Compound & Space group & Functional & X-ray linear dichroism (XLD) at the boron K edge [Mb] \\
\hline
stillwellite-type NdSiBO$_5$ & P3$_1$ & BSE on r2SCAN & 4.87 \\
Ag$_2$AlBSe$_4$ & I$\bar{4}$ & BSE on r2SCAN & 2.73 \\
Ba2Mg(BO3)2 & R-3m & BSE on r2SCAN & 24.30 \\